First-principles data

Crystal & Symmetry & Case & Functional & Calculated band gap [eV] & experiment \\
\hline
Mo$_2$SSe$_2$Te & P3m1 & -2.25% uniaxial strain along [0001], other dimensions held & GW (G₀W₀@PBE) & 0.73 & - \\
RbAuSe & Cmcm & +1.6% biaxial strain in the (100) plane & HSE06@PBE & 2.55 & - \\
Pb$_2$Zr$_2$Ni$_3$O$_8$ & I4/mmm & - & GGA-PBE & 0.00 & - \\
Co$_2$Ni$_2$SiGe & Pm & - & GGA-PBE & 0.00 & - \\
Rb$_2$PdTe$_2$ & Immm & +3% biaxial strain in the (001) plane & AM05 & 0.55 & - \\
In$_3$GaP$_2$As$_2$ & Amm2 & at 2 GPa & GW (G₀W₀@PBEsol) & 0.79 & - \\
Al$_4$PAs$_3$ & Amm2 & +0.75% biaxial strain in the (001) plane & GGA-PBEsol & 1.18 & - \\
MgZn$_5$O$_6$ & R3 & +2% biaxial strain in the (0001) plane & PBE0@PBE & 3.67 & - \\
ZnGa$_2$Se$_4$ & Ama2 & +0.5% biaxial strain in the (001) plane & GGA-PBEsol & 0.77 & unstrained ZnGa2Se4 (phase not stated): band gap = 2.2 eV (298 K, approximate; structure uncertain) \\
HfWSi$_2$O$_8$ & C2/m & - & HSEsol & 0.00 & - \\
Ba$_2$Sc$_4$HfZrO$_{12}$ & Pm & at 8 GPa & HSE & 5.11 & - \\
Ge$_7$Si$_9$ & Pm & - & DFT-LDA & 0.42 & - \\
kesterite-type Cu$_2$ZnSiSe$_4$ & - & - & DFT-LDA & 0.71 & Cu2ZnSiSe4 (wurtz-stannite, Pmn21): band gap = 2.2 eV (indirect, E parallel to c, extrapolated to 0 K) \\
CoPt$_3$SiGe$_3$ & Pm & on the lattice of CoNi3SiGe3 & AM05 & 0.00 & - \\
CdSnO3 & R32 & - & r²SCAN & 1.09 & CdSnO3 (perovskite): band gap = 3.0 eV \\
Rb$_2$TiF$_6$ & P-3m1 & on the lattice of Rb2HfF6 & HSE03 & 6.59 & - \\